compound & space group & system & theory & remark & electronic DOS in a window of about ±0.4 eV centered on the Fermi energy [states/eV per atom] \\
\hline
NbW3S8 & Pmm2, #25 & -1% (010) biaxial strain & vdW-DF-C09 & doubtful & 0.233 \\